1. BeCdSe₂ (Pna2₁, no. 33): r2SCAN meta-GGA enthalpy of formation -0.83 eV atom⁻¹
2. Al₅CoFe₄ (P4/mmm, no. 123), (001) slab: r2SCAN meta-GGA γ_surf 2.66 J m-2
3. NiY₂BaO₅ (Immm, no. 71): r2SCAN+U+rVV10, without spin-orbit coupling, averaged at 300 K, over all directions average hole effective mass 1.59 m₀
4. InTcZr₂ (P4/mmm, no. 123), (001) slab: RPBE (remark: on the Zr side of (001), with the saddle 1.39 eV below the gas) RPBE energy barrier for dissociative chemisorption of N₂(g) 0.00 eV
5. GaCrTeO6 (P42nm): HSE06 hybrid DFT computed minimum direct band gap 3.74 eV, computed Eg^SOC 3.58 eV
6. Ti₂In₂O₇ (C2/m, no. 12): r2SCAN meta-GGA computed band gap 3.79 eV
7. Sc₄N (C2/c, no. 15), (241̄) slab: r2SCAN+rVV10 work function 3.15 eV
8. WNa₂Te₄O₁₂ (C2/c, no. 15): DD-r2SCANH with spin-orbit coupling Eg^dir − Eg (DD-r2SCANH) 0.02 eV